{"formula": "monoclinic hafnium dioxide", "case": "Mo in an interstitial position, spin magnetic moments of 0 and 1 μB in charge states 0 and -1, respectively, metastable in charge state 0", "xc": "HSE06 + one-dimensional multiphonon theory", "remark": "a lower electronic state was found; the carrier changes its orbital on the way; from an extrapolated curve; such values missed their lab check badly, and real capture can be far faster", "direct multiphonon capture cross-section at 300 K (electron capture at charge 0) [cm²]": 8.4e-16, "direct multiphonon capture cross-section at 150 K (electron capture at charge 0) [cm²]": 4.1e-16, "direct multiphonon capture cross-section at 450 K (electron capture at charge 0) [cm²]": 1.1e-15, "direct multiphonon capture coefficient at 300 K (electron capture at charge 0) [cm³/s]": 7.9e-09, "activation energy of the capture cross-section near 300 K (electron capture at charge 0) [eV]": 0.02}
{"formula": "N on O's site in amorphous In-Ga-Zn oxide (In:Ga:Zn = 4:2:3)", "case": "at an O site originally bonded to Ga at 1.85 Å, Zn at 1.87 Å, In at 2.14 Å", "xc": "r²SCAN", "remark": "a learned potential made the glass; not checked against measurements, and a related check on crystals missed; a single hole may be bound too weakly; one site in one model", "effective correlation energy U [eV]": 0.38}
{"formula": "amorphous In-Ga-Zn oxide (In:Ga:Zn = 3:2:1)", "case": "O atom (bonded to 2 Ga and 1 Zn; 3.55 Å from the defect) at interstitial H (charge -1; as a hydroxyl; nearest metals Ga at 2.4 Å, Zn at 2.6 Å, In at 2.7 Å, Ga at 2.8 Å and In at 2.9 Å)", "xc": "LAK on r2SCAN geometries", "remark": "such values missed their lab check; a learned potential made the glass; it may ionize in a larger cell; metals trap two of the electrons, and in HSE06 such forms are almost never as stable as charge +1", "quadrupole coupling C_Q of ¹⁷O [MHz]": 3.85}
{"formula": "4H-carborundum", "case": "Ni dopant on a Si site, 4H, q = 0, S = 1, Si(h) site, approx. Cs symmetry", "xc": "DD-PBE0 on HSE06 geometries", "net spin on all the C atoms [electrons]": 0.71, "net spin on all the Ni atoms [electrons]": 1.13, "net spin on all the Si atoms [electrons]": 0.17}
{"formula": "dissociation of adsorbed Al(CH₃)₂I into adsorbed Al(CH₃)₂ and I on Mo(111)", "xc": "RPBE//rev-vdW-DF2", "remark": "this method puts whole depositions too far uphill", "reaction energy (each species adsorbed separately) [eV]": -0.44}
{"formula": "CoSi", "sg": "P213", "case": "(110) surface, outer planes as cut: Co/Co/CoSi/Si at depths of 0.0/0.2/0.9/1.5 Å", "xc": "rev-vdW-DF2", "remark": "not checked against measurements", "surface energy (at mid-range chemical potentials) [J/m2]": 3.29, "surface energy (Si-poor limit) [J/m2]": 3.05, "surface energy (Si-rich limit) [J/m2]": 3.54}
{"formula": "reaction of [In(H₂O)₆]³⁺ with H₂PO₄⁻ in water to give [In(H₂PO₄)(H₂O)₅]²⁺ and H₂O", "case": "ligand, in any protonation state: phosphate", "xc": "LC-ωPBE-D3(BJ)/SMD//B3LYP-D4 with no outer waters", "remark": "the same calculation in ωB97M-V/SMD missed its lab check; the method's mean absolute error on like measurements is 8.8 log units", "log10 of the binding constant at 25 °C": 9.5}
{"formula": "clean Co(0001)", "case": "ordered monolayer of the phosphonic acid C2H7O3P (R-PO(OH)2 → RPO3H* + ½ H2, R = ethyl), areal density 3.81 nm⁻², 1-molecule supercell", "xc": "BEEF-vdW on rev-vdW-DF2 geometries", "remark": "this kind of calculation missed its lab check; such changes were mostly too negative", "change in work function on coating [eV]": -1.41}
{"formula": "surface reaction SiHCH₃(ad) → CH₃(ad) + SiH(ad) on Si-terminated MoSi₂(101̄1) (hexagonal phase)", "xc": "harmonic transition-state theory on RPBE//rev-vdW-DF2", "log10 of the forward rate constant in s⁻¹ (200 °C)": -0.1, "log10 of the forward rate constant in s⁻¹ (300 °C)": 2.1, "log10 of the forward rate constant in s⁻¹ (400 °C)": 3.6, "log10 of the backward rate constant in s⁻¹ (300 °C, per site at unit coverages)": 0.4}
{"formula": "gas-phase dissociative ionization e⁻ + acnac → CH3CCHC(O)CH3 + NMe⁺ (rearranged) + 2 e⁻", "case": "parent molecule: the neutral radical of the 4-methylamino-3-penten-2-onato ligand", "xc": "CCSD(T)//ωB97X-D3(BJ)", "remark": "not checked against measurements", "thermochemical threshold energy at 0 K [eV]": 11.64}
{"formula": "interstitial-type O defect near the boundary of a SiO₂ layer on Si₃N₄", "case": "5.5 Å into the amorphous SiO2 from interface 1, bonded to 2 Si at charge 0, bonded to 2 Si at charge -2, Fermi level at the VBM of amorphous Si3N4, against O2 molecules", "xc": "r²SCAN", "remark": "one site in one model; the defect moves or rebonds away from this site; not checked against measurements", "formation energy (charge 0) [eV]": 1.05}
{"formula": "amorphous Al₂O₃ film surface with an areal OH density of 7.2/nm²", "case": "reaction O-H* + Mo(MeCp)(CO)2(NO) → O-Mo(CO)2(NO)* + MeCpH (Mo(MeCp)(CO)2(NO) = dicarbonyl(methylcyclopentadienyl)(nitrosyl)molybdenum) at a full inhibitor layer of aniline (bound by aniline + OH* → C6H6N* + H2O; 4.5 per nm²), less one molecule per cell,, A = 1.11 nm² per cell", "xc": "rev-vdW-DF2//r2SCAN+rVV10", "remark": "not checked against measurements; from a constrained structure, not a true saddle; one patch of a glass that a learned potential made; the slab has a lower form", "transition-state energy (relative to the separated reactants) [eV]": 4.48, "activation barrier (from the adsorbed state) [eV]": 5.02, "shift of the transition-state energy by the inhibitor (inhibited less uninhibited surface, each at its best site) [eV]": 4.18}
{"formula": "Si3N4 on the polar faces of Al0.25Ga0.75N", "case": "N atom (bonded to 3 Si at 1.71 to 1.83 Å; 6.3 Å from the defect's centre; 5.7 Å into the amorphous Si3N4 from the interface at the metal face (0001) of Al0.25Ga0.75N) at interstitial H (charge +1; 1.5 Å into the amorphous Si3N4 from the interface at the metal face (0001) of Al0.25Ga0.75N) in a stack", "xc": "r2SCAN ΔSCF on HSE06 geometries", "remark": "atoms' shifts narrowly missed their lab check; one small model of the interface", "core-level N 1s binding-energy shift (relative to the same atom without the defect) [eV]": 0.21}
{"formula": "polar orthorhombic (Pca21) HfO₂ with Ti on 9.38% of the cation sites", "case": "stress-free, Hf₂₉Ti₃O₆₄ SQS supercell, one configuration", "xc": "HSE", "remark": "not checked against measurements", "Hill bulk modulus [GPa]": 176, "Hill shear modulus [GPa]": 104}
{"formula": "ZrAu₃", "sg": "Pmmn", "case": "axes labelled so that a is shorter than b", "xc": "r2SCAN + Boltzmann transport", "remark": "this method missed its lab check", "electron mean free path at 295 K, as ρλ over the phonon-limited resistivity (along a) [nm]": 5.31, "electron mean free path at 295 K, as ρλ over the phonon-limited resistivity (along b) [nm]": 4.64, "electron mean free path at 295 K, as ρλ over the phonon-limited resistivity (along c) [nm]": 4.70, "current-weighted electron mean free path at 295 K (along a) [nm]": 5.68, "current-weighted electron mean free path at 295 K (along b) [nm]": 5.28, "current-weighted electron mean free path at 295 K (along c) [nm]": 5.16}
{"formula": "bare (110)-oriented surface of rutile-structured SnO₂", "case": "Hf atom (in Cl3Hf; bonded to 3 Cl, and to 3 O of the surface) of the adsorbed product of the step HfCl4 → HfCl3* + Cl*, 0.78 nm⁻² coverage", "xc": "r2SCAN on r2SCAN+rVV10 geometries", "remark": "the product may have lower forms", "Bader charge of Hf (ground state) [e]": 2.49, "Bader charge of Hf (with the core hole, counting its charge) [e]": 2.55, "adsorbate's gain of Bader electrons with the core hole (which overstates the charge transfer)": 0.49}